DFT results

With HSE, we obtain for a film with its surfaces parallel to the (001) planes of WAl (about 12 Å thick ({100} on the underlying cubic axes), with Si for the outermost Al) an electronic density of states near the Fermi level (within about 0.2 eV) of 0.287 states/eV per atom. With OFR2, we obtain for tetragonal IrNi2 (I4/mmm, no. 139) an electronic density of states near the Fermi level (within about 0.2 eV) of 1.698 states/eV per atom and a Fermi velocity averaged over the Fermi surface of 3.004 10⁵ m/s. Calculations on the (010) monoclinic Ir7Rh3 surface (C2/m, no. 12) (3.8 Å film) with r²SCAN yield an electronic density of states near the Fermi level (within about 0.2 eV) of 1.919 states/eV per atom. Calculations on the (100) surface of Pt4Au (I4/m) (9.4 Å film) with HISS yield an electronic density of states near the Fermi level (within about 0.2 eV) of 0.923 states/eV per atom.